First-principles data

r²SCAN gives Al3PAsSb (Cm) (at 1 GPa) a lowest optical phonon at the zone centre (negative if imaginary) of 83.10 cm⁻¹, a mean lattice thermal conductivity at 300 K of 38.00 W/(m K) and a mean lattice thermal conductivity at 300 K with a single isotope of each element of 38.58 W/(m K).
GGA-PBEsol predicts that SnGe6C (P3m1) (+0.75% uniaxial strain along [0001]) has a lowest optical phonon at the zone centre (negative if imaginary) of 40.37 cm⁻¹.
r²SCAN predicts that BaSrTe2 (R-3m) (+3% uniaxial strain along [11-20], other dimensions held) has a lowest optical phonon at the zone centre (negative if imaginary) of 71.71 cm⁻¹, a mean electronic relative permittivity of 5.261 and a long-wavelength refractive index (mean over directions) of 2.294.
GGA-PBEsol predicts that CsAgI2 (cesium silver iodide) (P4/nmm) (on the lattice of CsAgBr2) has a lowest optical phonon at the zone centre (negative if imaginary) of 23.09 cm⁻¹, a mean electronic relative permittivity of 4.912, a long-wavelength refractive index (mean over directions) of 2.216 and a birefringence (extraordinary less ordinary index) of -0.035.
CHGNet 0.3.0 (machine-learned potential) gives Ba2Sc2O5 (barium scandium oxide) (P4/mmm) (at 6 GPa) a lowest optical phonon at the zone centre (negative if imaginary) of 82.44 cm⁻¹.
r²SCAN gives AlInWO6 (aluminum indium tungsten oxide) (P312) a lowest optical phonon at the zone centre (negative if imaginary) of 113.3 cm⁻¹, a mean electronic relative permittivity of 5.246, a long-wavelength refractive index (mean over directions) of 2.290 and a birefringence (extraordinary less ordinary index) of 0.145.
r²SCAN gives ordered AlAs0.5Sb0.5 (I-42d) a lowest optical phonon at the zone centre (negative if imaginary) of 84.52 cm⁻¹, a mean lattice thermal conductivity at 300 K of 42.43 W/(m K), a lattice thermal conductivity across the c axis at 300 K of 43.02 W/(m K), a lattice thermal conductivity along the c axis at 300 K of 41.25 W/(m K) and a mean lattice thermal conductivity at 300 K with a single isotope of each element of 43.45 W/(m K).
GGA-PBEsol gives Ba2VSbO6 (Fm-3m) a lowest optical phonon at the zone centre (negative if imaginary) of 116.9 cm⁻¹.
PET-OMat-S (machine-learned potential) predicts that Te (tellurium) (P3_121) (-1% uniaxial strain along [0001]) has a lowest optical phonon at the zone centre (negative if imaginary) of 75.82 cm⁻¹.
rVV10 predicts that alpha-germanium selenide (-0.5% uniaxial strain along [010]) has a lowest optical phonon at the zone centre (negative if imaginary) of 23.72 cm⁻¹.
r²SCAN predicts that Au2InAsS4 (P1) (at 4 GPa) has a lowest optical phonon at the zone centre (negative if imaginary) of 46.43 cm⁻¹, a mean electronic relative permittivity of 10.63 and a long-wavelength refractive index (mean over directions) of 3.260.
SOGGA gives Ba3Mg2As4 (C2/m) (at 4.5 GPa) a lowest optical phonon at the zone centre (negative if imaginary) of 67.38 cm⁻¹.
PET-OMAD-S (machine-learned potential) predicts that intermetallic IrAgCu3 (Cm) (+3.6% biaxial strain in the (001) plane) has a lowest optical phonon at the zone centre (negative if imaginary) of 51.32 cm⁻¹.
PET-OMat-S (machine-learned potential) predicts that ordered MgMnSe0.5Te1.5 (P-4m2) (on the lattice of Mg2Zn2SeTe3) has a lowest optical phonon at the zone centre (negative if imaginary) of 37.26 cm⁻¹.
r²SCAN gives Y2Se3 (yttrium(III) selenide) (C2/m) a lowest optical phonon at the zone centre (negative if imaginary) of 77.16 cm⁻¹.
HSE predicts that ordered In0.75Ga0.25P (P-4m2) has a lowest optical phonon at the zone centre (negative if imaginary) of 64.08 cm⁻¹.
MACE-MPA-0 (machine-learned potential) gives intermetallic HfIr2 (Cmmm) a lowest optical phonon at the zone centre (negative if imaginary) of 68.73 cm⁻¹.
PET-MAD-S 1.6+D3(BJ) (machine-learned potential) predicts that Sc3Al2GaN6 (scandium aluminum gallium nitride) (P3m1) has a lowest optical phonon at the zone centre (negative if imaginary) of 78.85 cm⁻¹.
r²SCAN predicts that GeIrF6 (R-3) has a lowest optical phonon at the zone centre (negative if imaginary) of 125.6 cm⁻¹.
HSE gives ordered ZnSe0.8Te0.2 (I-4m2) (+2% biaxial strain in the (100) plane) a lowest optical phonon at the zone centre (negative if imaginary) of 48.31 cm⁻¹.
PET-MAD-S 1.6 (machine-learned potential) predicts that FrScS2 (P63/mmc) (on the lattice of FrScSe2) has a lowest optical phonon at the zone centre (negative if imaginary) of 25.22 cm⁻¹.
SevenNet-l3i5 (machine-learned potential) gives intermetallic LaPdAuZn (R3m) a lowest optical phonon at the zone centre (negative if imaginary) of 60.84 cm⁻¹.
optB88-vdW predicts that Cs2BaSn2Te4 (C2/m) has a lowest optical phonon at the zone centre (negative if imaginary) of 35.10 cm⁻¹.
r2SCAN+rVV10 predicts that ordered InAsS0.5Te2.5 (R3m) (on the lattice of Bi2As2STe5) has a lowest optical phonon at the zone centre (negative if imaginary) of -27.73 cm⁻¹.
r²SCAN gives B2 PdMn (Pm-3m) (-1% biaxial strain in the (110) plane) (remark: not the ground state) a lowest optical phonon at the zone centre (negative if imaginary) of 198.2 cm⁻¹.
HISS gives ScYCTe (P-6m2) a lowest optical phonon at the zone centre (negative if imaginary) of 78.75 cm⁻¹.
HSE predicts that intermetallic AgCuAl4 (P4/mmm) has a lowest optical phonon at the zone centre (negative if imaginary) of 123.9 cm⁻¹.
r²SCAN gives ordered AlP0.5Sb0.5 (P3m1) a lowest optical phonon at the zone centre (negative if imaginary) of 76.23 cm⁻¹, a mean lattice thermal conductivity at 300 K of 36.70 W/(m K), a lattice thermal conductivity across the c axis at 300 K of 42.41 W/(m K), a lattice thermal conductivity along the c axis at 300 K of 25.29 W/(m K) and a mean lattice thermal conductivity at 300 K with a single isotope of each element of 37.60 W/(m K).
r²SCAN gives Co4PtAl5 (P4/mmm) a lowest optical phonon at the zone centre (negative if imaginary) of 62.81 cm⁻¹.
r²SCAN predicts that HfTiNbN3 (hafnium titanium niobium nitride) (I4mm) (at 1.5 GPa) has a lowest optical phonon at the zone centre (negative if imaginary) of 129.2 cm⁻¹.
GGA-PBEsol gives ZrPd5Ga (P4/mmm) a lowest optical phonon at the zone centre (negative if imaginary) of 107.8 cm⁻¹, a resistivity from phonons at 300 K (in the basal plane) of 5.782 μΩ cm, a resistivity from phonons at 300 K (along c) of 8.224 μΩ cm, an electron-phonon coupling constant λ of 0.085 and an electrons' mean free path at 300 K of 40.41 nm.
HSE06+D3 predicts that 2H-tungsten diselenide (+4.5% shear strain between [11-20] and [0001]) has a lowest optical phonon at the zone centre (negative if imaginary) of 16.09 cm⁻¹.